First-principles data

pristine Mo(110), reaction CF3C2H4SH → C3H4F3S* + H* (by S-H scission), 1.12 nm² cell
functional: r2SCAN+rVV10
remark: not checked against measurements
reaction energy (from the separated reactants to the adsorbed products): -3.59 eV

elementary step Ru(cyclo[C(CH₂CH₂)CHCHCHCHCH])(ads) → Ru(ads) + cyclo[C(CH₂CH₂)CHCHCHCHCH](ads) on the Ru(10-15) surface
functional: RPBE//rev-vdW-DF2
remark: this method puts whole depositions too far uphill
reaction energy (each species adsorbed separately): 0.22 eV